ordered AuIn0.5Ga0.5Se2 in I-4; r2SCAN+rVV10; interband contribution to ε_2 at 3 eV: 6.9; interband contribution to ε_2 at 5 eV: 7.0
Ti2Rh4Zn3 in P-3m1; r2SCAN meta-GGA; interband contribution to ε_2 at 0.5 eV: 37; interband contribution to ε_2 at 0.75 eV: 23; interband contribution to ε_2 at 1 eV: 34; interband contribution to ε_2 at 1.25 eV: 36; interband contribution to ε_2 at 1.5 eV: 27; interband contribution to ε_2 at 2 eV: 24
CuAl7 in Fm-3m; r2SCAN meta-GGA; interband contribution to ε_2 at 3 eV: 10; interband contribution to ε_2 at 5 eV: 3.1
Ca2CoRh4B4 in Fmmm; r2SCAN meta-GGA; interband contribution to ε_2 at 3 eV: 11; interband contribution to ε_2 at 5 eV: 7.2